Simulation summary

HISS run on CoAl2Si2(010) surface (space group C2/m), film 3.7 angstroms in thickness (remark: doubtful: it includes the strain energy of another functional's geometry) finished: surface energy per unit area = 1.64 J/m²
HSE06 run on NbRuAu(100) surface (space group Cmcm), film 6.1 angstroms in thickness (remark: doubtful: it includes the strain energy of another functional's geometry) finished: surface energy per unit area = 2.21 J/m²
PBEsol run on IrCoGe4 (space group P4/mmm), (101) surface, 10.0 Å film (remark: doubtful: the cells may differ in a second way, such as a distortion that only some of them made, so their differences needn't come from the stated change) finished: surface energy per unit area = 1.00 J/m²
r²SCAN run on InGa2P3 (space group C2/m), (100) surface, 17.9 Å film finished: surface energy per unit area = 0.85 J/m²
WC run on SrLaAuGe(110) surface (space group F-43m), film 10.6 angstroms in thickness (remark: doubtful: it includes the strain energy of another functional's geometry) finished: surface energy per unit area = 0.84 J/m²
HSE06 run on ordered MgS0.8Se0.2(100) surface (space group I4/mmm), film 5.6 angstroms in thickness finished: surface energy per unit area = 1.05 J/m²
r²SCAN run on LaO2(100) surface (space group Immm), film 11.1 angstroms in thickness finished: surface energy per unit area = 1.24 J/m²
r²SCAN run on V2MoB4(100) surface (space group Immm), film 6.0 angstroms in thickness finished: surface energy per unit area = 3.57 J/m²